{"formula": "GeSi3C6", "sg": "Cm", "case": "Ga substituting for Si (site 3 of 3), 16.7% Ga", "xc": "PBE", "near-Fermi-level density of states (DOS, window half-width ≈ 0.4 eV) [states/eV per atom]": 0.122}
{"formula": "CrB-type CaSi", "case": "(001) facet, 5.8 Å thick", "xc": "PBEsol", "E_vac − E_F [eV]": 3.51}
{"formula": "InGaSeTe", "sg": "R3m", "case": "sheet, 2 layers", "xc": "PBEsol+D3(BJ)", "remark": "doubtful", "valence band maximum below the vacuum level [eV]": 4.88}
{"formula": "Sc2ZnO4", "sg": "R3m", "xc": "HSEsol", "calculated maximum bandgap in the neighbourhood of the Fermi energy [eV]": 4.459, "calculated gap between the highest occupied and lowest unoccupied levels [eV]": 4.459}
{"formula": "GeBiSbTe4", "sg": "R3m, rhombohedral", "case": "ultrathin sheet, N = 2 layers", "xc": "MACE-MPA-0 (machine-learned potential)", "remark": "doubtful: it includes the strain energy of another functional's geometry", "cleavage energy E_cl [J/m2]": 0.08}
{"formula": "platinum palladium silicide (PtPdSi2)", "sg": "Pmn21, orthorhombic", "case": "(010) facet, 16.6 Å thick", "xc": "r2SCAN", "near-Fermi-level density of states (DOS, window half-width ≈ 0.2 eV) [states/eV per atom]": 0.348}
{"formula": "intermetallic PtAu", "sg": "R-3m, rhombohedral", "case": "neutral Au_Pt, 32-atom simulation cell, Au-rich chemical potentials", "xc": "PBEsol", "ΔE_f [eV]": 0.08}
{"formula": "lutetium vanadium selenide (LuVSe4)", "sg": "I41/amd, tetragonal", "xc": "LAK", "direction-averaged hole mass m_h (harmonic mean) [m_0]": 0.838}
{"formula": "magnesium zinc sulfide (MgZn2S3)", "sg": "P3m1, trigonal", "case": "neutral V_Zn (site 2 of 2), 24-atom simulation cell, with respect to the elemental phases", "xc": "PBEsol+D3(BJ)", "remark": "doubtful: it includes the strain energy of another functional's geometry", "ΔE_f [eV]": 4.46}
{"formula": "In", "sg": "I4/mmm, tetragonal", "xc": "PBEsol", "cell length a [Å]": 3.835, "c-axis lattice parameter [Å]": 3.507, "ρ [g/cc]": 7.393, "average nearest-neighbor distance ⟨d_NN⟩ [Å]": 3.229, "shortest interatomic distance d_min [Å]": 3.229, "expt.": "a = 4.594 Å (A6, 293 K), density = 7.31 g/cm³ (A6, 298 K)"}
{"formula": "rock-salt AgCl", "sg": "Fm-3m", "case": "(001) surface, 8.4 Å film", "xc": "PBEsol", "calculated band gap E_g [eV]": 1.03, "expt.": "bulk AgCl (Fm-3m): band gap = 3.25 eV"}
{"formula": "titanium molybdenum carbide (TiMoC)", "sg": "P3m1, trigonal", "case": "(11-20) facet, 6.0 Å thick", "xc": "LDA", "E_vac − E_F [eV]": 3.83}
{"formula": "tetragonal PtS", "case": "Cl_S, on 1 of 16 sublattice sites", "xc": "rSCAN", "remark": "doubtful: it includes the strain energy of another functional's geometry", "ΔE_sub [eV]": 1.70}
{"formula": "HfTiGe2Si2", "sg": "C2, monoclinic", "case": "(100) facet, 8.7 Å thick", "xc": "LDA", "near-Fermi-level density of states (DOS, window half-width ≈ 0.2 eV) [states/eV per atom]": 0.484}
{"formula": "zinc cadmium mercury sulfide (Zn3Cd2HgS6)", "sg": "P1, triclinic", "xc": "PBE+D3(BJ)", "remark": "doubtful: it includes the strain energy of another functional's geometry", "E_f [eV/atom]": -0.71}
{"formula": "Ba3ZnP2S", "sg": "P4/mmm", "case": "(110) surface, 6.6 Å film", "xc": "PBE", "electron affinity [eV]": 2.52}